Simulation summary

We ran r2SCAN+rVV10 on C2/m NbAs2(10-1) on Fm-3m SrS(100) and found that its smallest cross-interface atomic separation is 3.07 angstrom and its interface dipole potential is 0.719 eV.
We ran r2SCAN+rVV10 with HSE06 band edges on the BaAgP (10-12)/Cu2HgSiTe4 (110) heterojunction, coincidence cell 2 and found that its VBO (BaAgP relative to Cu2HgSiTe4) is 0.0845 eV and its CBO (BaAgP relative to Cu2HgSiTe4) is 0.126 eV.
When the trigonal La2O3 (0001)/hexagonal MoTe2 (0001) interface is calculated with r2SCAN+rVV10, the interface separation energy is 0.406 J/m², the smallest cross-interface atomic separation is 3.44 angstrom and the interface dipole potential is -0.130 eV.
We ran r2SCAN+rVV10 on the Zr3AlN (001)/AuSn4 (001) interface and found that its interface separation energy is 2.45 J/m², its smallest cross-interface atomic separation is 2.66 angstrom and its contact potential is -0.441 eV.
We ran r2SCAN+rVV10 on R-3m KYS2(10-11) on Fd-3m Si(100), fit 3 and found that its interface separation energy is 1.15 J/m², its smallest cross-interface atomic separation is 2.19 angstrom and its interface dipole potential is -2.07 eV.
When the CoF2 (100)/Ga2AsP (100) [zincblende (110)] interface is calculated with r2SCAN+rVV10, the interface separation energy is 0.911 J/m², the smallest cross-interface atomic separation is 1.91 angstrom and the interface dipole potential is 0.464 eV.
We ran r2SCAN+rVV10 with HSE06 band edges on C2/m SrBi2O4(100) on Pnma SrTa2O6(001) and found that its VBO (SrBi2O4 relative to SrTa2O6) is 0.438 eV and its CBO (SrBi2O4 relative to SrTa2O6) is -0.832 eV.
When the HgCdTe2 (100) [zincblende (110)]/V2O5 (001) heterojunction is calculated with r2SCAN+rVV10 with HSE06 band edges, the VBO (HgCdTe2 relative to V2O5) is 2.54 eV and the CBO (HgCdTe2 relative to V2O5) is 0.138 eV.